DFT results

RPBE predicts that the hcp Ru Σ7 (21-30)[0001] symmetric tilt GB with B at the boundary (1.64 solute atoms/nm²) (remark: the same calculation in r2SCAN missed its lab check) has a segregation energy at the most stable site, relative to the most stable site in bulk Ru (negative = bound) of -1.76 eV.